Computed values

| Compound | Symmetry | Case | Method | Elastic Debye temperature θ_D [K] | experiment |
|---|---|---|---|---|---|
| InSiO3 | P-31m, No. 162 | - | r²SCAN | 498.4 | - |
| RbZnCoH6 | P312 | - | r²SCAN | 347.5 | - |
| Zn2CdMg2O5 | I-4m2, No. 119 | - | GGA-PBEsol | 386.5 | - |
| TiSi3C4 | Amm2 | - | GFN1-xTB (tight binding) | 795.4 | - |
| VMo6Cr | Cmmm | - | GGA-PBEsol | 482.9 | - |
| ZrKS2 | R-3m, No. 166 | - | GGA-PBEsol | 380.8 | - |
| ZnFeMn2C | P4/mmm, No. 123 | - | GGA-PBEsol | 476.9 | - |
| indium tantalate | Cmcm, No. 63 | - | HSE | 324.3 | - |
| TaWC2 | Imm2 | on the lattice of TaWN2 | GGA-PBEsol | 591.4 | - |
| PbSc4AsTe2 | P2/m, No. 10 | - | GGA-PBEsol | 291.9 | - |
| Zr3SiP | Cmcm, No. 63 | - | GGA-PBEsol | 354.9 | - |
| Sn4PdNiOs2Ta4 | I-4, No. 82 | - | GGA-PBEsol | 304.1 | - |
| Ni | Fm-3m | - | GGA-PBEsol | 511.3 | Debye temperature 390 K (bulk value) |
| MgBa5 | Cmmm, No. 65 | - | PET-OMat-S (machine-learned potential) | 112.4 | - |
| Al6Si5 | R-3c, No. 167 | - | GGA-PBEsol | 525.3 | - |
| Ti4Ge2SnPb | P2/m, No. 10 | - | HSE | 263.6 | - |
| PdCuCoY4 | P2/m, No. 10 | - | r²SCAN | 249.7 | - |
| AlZn2AgTe4 | I-42m, No. 121 | - | r²SCAN | 212.7 | - |
| Sr2SbI | R-3m, No. 166 | - | HSE | 169.2 | - |
| strontium digallide | P6/mmm, No. 191 | - | r²SCAN | 308.2 | - |
| AuBaO2 | Cmmm, No. 65 | - | GGA-PBEsol | 223.8 | - |
| In4PAs3 | Amm2 | - | GGA-PBEsol | 247.3 | - |
| BiLa4Mg4As3O2 | Amm2, No. 38 | - | GGA-PBEsol | 332.4 | - |
| CaBa2Te3 | P-3m1, No. 164 | - | vdW-DF-cx | 194.9 | - |